r2SCAN run on monoclinic BaSrGe4P4 (P2/m) (remark: doubtful: it includes the strain energy of another functional's geometry) finished: formation energy per atom = -0.4 eV per atom
LAK run on LaNiGa3 (I-4m2) (remark: doubtful: it includes the strain energy of another functional's geometry) finished: formation energy per atom = -0.6 eV per atom